Compound & System & Functional & Remark & Molecular ΔE_ads (negative for binding) [eV] \\
\hline
Si(100)-(2×1), with one H on each dimer atom, carrying the product of Ru(PhEt)(Et-chd) → Ru(PhEt)* + Et-chd & H2 adsorbed, 1.18 nm² periodic slab model & optB88-vdW//r2SCAN+rVV10 & not checked against measurements; the precursor's own reaction is doubtful & -0.11 \\